DFT results

* Ag$_4$CoS$_3$ (Pca2$_1$, #29): r²SCAN+rVV10 magnetic moment per atom 0.0 μB per atom
* AuClTe$_2$ (Cmcm, #63): r²SCAN+rVV10 magnetic moment per atom 0.0 μB per atom
* O$_5$RuZn$_3$ (Pmma, #51): r²SCAN+U magnetic moment per atom 0.0 μB per atom
* orthorhombic CoMnSi: DFT-r2SCAN magnetic moment per atom 1.3 μB per atom
* Fe$_2$PdS$_4$ (P2$_1$/c, #14): r²SCAN+rVV10 magnetic moment per atom 0.0 μB per atom
* Ag$_3$Al$_2$F$_{12}$Fe$_3$O$_3$ (R32, #155): DFT-r2SCAN magnetic moment per atom 0.0 μB per atom
* GeSe$_6$Y$_2$Zr (C2/m, #12): r²SCAN+rVV10 magnetic moment per atom 0.0 μB per atom
* AgO$_2$Ti (Pmn2$_1$, #31): r²SCAN+U magnetic moment per atom 0.0 μB per atom
* BiO$_6$PtRh$_2$ (Cmmm, #65): DFT-r2SCAN magnetic moment per atom 0.0 μB per atom
* O$_6$RuSi (P$\bar{1}$, #2): r²SCAN+U+rVV10 magnetic moment per atom 0.1 μB per atom
* S$_7$Si$_3$ (P2$_1$/c, #14): r²SCAN+rVV10 magnetic moment per atom 0.0 μB per atom
* Mg$_3$O$_4$V (Cmm2, #35): DFT-r2SCAN magnetic moment per atom 0.0 μB per atom